With HSE06 hybrid DFT, we obtain for SiGe (space group Pmm2) a calculated Eg (direct) of 1.281 eV.